Compound; Symmetry; System; Method; Result
Li4MgAs2; R-3m; -; r2SCAN; net magnetization 0.00 μ_B/atom
Ta4Co3Sn4; P-43m; no spin; r2SCAN; "shear modulus 80 GPa; Young modulus 205 GPa"